First-principles data

the Σ17 STGB with boundary plane (530) and tilt axis [001] in cubic-diamond C was studied in DFT (PBEsol) (remark: from thin grains and few k-points, so it can be tenths of an eV off), where its computed E_gap equals 3.53 eV.
An ordered alloy with Sc substituting for 1 of 8 Al atoms in AlN in P6_3mc (wurtzite, charge-neutral Al7ScN8 supercell, space group P3m1, (10-10)[-12-10] shear, other stress components relaxed) was studied in r2SCAN meta-GGA (remark: on a k-mesh that may miss the band edges), where its computed energy gap between the highest occupied and lowest unoccupied states at 0% shear strain (vanishing if the guest species supplies carriers) equals 4.70 eV, its computed energy gap between the highest occupied and lowest unoccupied states at 1.4% shear strain (vanishing if the guest species supplies carriers) equals 4.69 eV, its computed energy gap between the highest occupied and lowest unoccupied states at 3.5% shear strain (vanishing if the guest species supplies carriers) equals 4.68 eV, its computed energy gap between the highest occupied and lowest unoccupied states at 7% shear strain (vanishing if the guest species supplies carriers) equals 4.64 eV, its computed energy gap between the highest occupied and lowest unoccupied states at 10.5% shear strain (vanishing if the guest species supplies carriers) equals 4.53 eV and its computed energy gap between the highest occupied and lowest unoccupied states at 14% shear strain (vanishing if the guest species supplies carriers) equals 4.40 eV.
Within HSE06 on r²SCAN geometries, an ordered alloy with Zn substituting for 1 of 16 Si atoms in Si in Fd-3m (neutral Si15Zn supercell, space group F-43m, uniaxial tension along [111], all other stress components relaxed) (remark: on a coarse k-mesh that may miss the band edges) is found to have an E_LUMO − E_HOMO at the r²SCAN σ_max (0 in case of carrier doping by the impurity) of 0.00 eV.
Within HSE06 hybrid DFT, the (-112) twin boundary in monoclinic ZrO2 (remark: from thin grains and few k-points, so it can be tenths of an eV off; the two grains' band edges are offset, which narrows the gap; a lower structure may exist; may depend on the cell's size) is found to have a computed E_gap of 5.10 eV, an energy of the highest occupied state relative to the bulk valence-band top of 0.13 eV and a lowest unoccupied level with respect to the bulk conduction band bottom of 0.01 eV.
Within HSE06 hybrid DFT, the Σ21 (111) twist grain boundary in rock-salt MgO (remark: from thin grains and few k-points, so it can be tenths of an eV off; the two grains' band edges are offset, which narrows the gap) is found to have a computed E_gap of 5.58 eV, an energy of the highest occupied state relative to the bulk valence-band top of 0.02 eV and a lowest unoccupied level with respect to the bulk conduction band bottom of -0.07 eV.
Al2O3 in R-3c (corundum structure, (01-12)[0-111] shear, all other stress components relaxed) was studied in r2SCAN meta-GGA (remark: on a k-mesh that may miss the band edges), where its computed band gap at 17.5% shear strain equals 6.20 eV, its computed band gap at 18.4% shear strain equals 6.16 eV, its computed band gap at 18.8% shear strain equals 6.11 eV, its computed band gap at 19.2% shear strain equals 5.25 eV and its computed band gap at 21% shear strain equals 4.78 eV.
Ge in Fd-3m (constant hydrostatic P = 4 GPa, tension ∥ [111], other σ_ij relaxed, σ and ε referenced to the state under P alone) was studied in HSE06 on r²SCAN geometries (remark: on a coarse k-mesh that may miss the band edges), where its bandgap at the r2SCAN peak stress equals 0.00 eV.
GaAs in F-43m ((111) biaxial tension, equal in-plane strains, zero out-of-plane normal stress) was studied in r2SCAN meta-GGA (remark: on a k-mesh that may miss the band edges), where its computed bandgap under a biaxial strain of 22% equals 0.00 eV and its computed bandgap under a biaxial strain of 24% equals 0.00 eV.
Cleavage on the (100) plane of TiO2 in P42/mnm (rutile-type structure, cut between atomic planes 0.50 Å apart, with O outermost on both sides) was studied in r2SCAN meta-GGA (remark: on a k-mesh that may miss the band edges), where its computed band gap at a rigid opening of 1.05 Å equals 2.32 eV, its computed band gap at a rigid opening of 1.4 Å equals 2.33 eV, its computed band gap at a rigid opening of 1.9 Å equals 2.33 eV, its computed band gap at a rigid opening of 2.6 Å equals 2.33 eV and its computed band gap at a rigid opening of 3.6 Å equals 2.34 eV.
Within r2SCAN meta-GGA, cleavage along the (001) plane of HfO2 in P2_1/c (baddeleyite cell, a < b < c, β = 100°, O/O-terminated cleavage through a 0.21 Å interlayer gap) (remark: on a k-mesh that may miss the band edges) is found to have a computed band gap at a rigid opening of 1.05 Å of 3.61 eV, a computed band gap at a rigid opening of 1.4 Å of 3.37 eV, a computed band gap at a rigid opening of 1.9 Å of 3.19 eV, a computed band gap at a rigid opening of 2.6 Å of 3.09 eV and a computed band gap at a rigid opening of 3.6 Å of 3.08 eV.
Within HSE06 hybrid DFT, free-standing monolayer 1T-ZrS2 is found to have a computed VBM–CBM gap of 2.05 eV.
Within dielectric-dependent range-separated hybrid r²SCAN, free-standing monolayer TiS3 is found to have a computed VBM–CBM gap of 1.51 eV.